- θ-manganese mononitride [I4/mmm], -3% axial strain in the [110] direction: PBEsol+DMFT long-time d-shell moment in the paramagnet (maximum over sites) 3.666 μB, instantaneous d-shell moment (maximum over sites) 3.849 μB